HSE06 with independent particles gives YPdF6 (P-1) (wavelength: 193) an optical absorption coefficient at 193 nm (HSE06 bands) of 32.65 per μm, an electronic dielectric constant ε_∞ (HSE06, IPA) of 2.60 and an Abbe number from the HSE06 band structure of 29.0.

HSE06 with independent particles gives Fe3Li2F8 (C2/m, #12) (wavelength: 193) an optical absorption coefficient at 193 nm (HSE06 bands) of 0.6 per μm, an electronic dielectric constant ε_∞ (HSE06, IPA) of 2.12 and an Abbe number from the HSE06 band structure of 42.3.